Computed values

InGaZnO4 (R3m) with As on 11.1% of the Zn sites (1.4×10²¹ cm⁻³) (crystal with Ga and Zn in separate layers, periodic array of neutral dopants, at the undoped r2SCAN lattice, site symmetry 1) was studied in r2SCAN (remark: not checked against measurements; the cell's shape limits the site symmetry; another form is close in energy, and other methods may prefer it), where its mean As nearest-neighbour bond length equals 2.044 Å, its minimum nearest-neighbour distance of As equals 1.841 Å, its longest bond distance from As to its first coordination shell equals 2.630 Å, its off-centre displacement of arsenic equals 0.12 Å and its average distance from the original host atom to its nearest neighbors before substitution equals 1.987 Å.